{"formula": "Ti₂N", "sg": "P4₂/mnm, no. 136", "case": "vacancy-assisted Sc migration, replacing titanium, with a titanium-site vacancy as its partner", "xc": "DFT-r2SCAN", "magnetic moment of Sc (at the transition state) [μB]": 0, "relaxation volume (at the transition state) [Å³]": 2.5, "shortest Sc-N distance (at the transition state) [Å]": 2.10}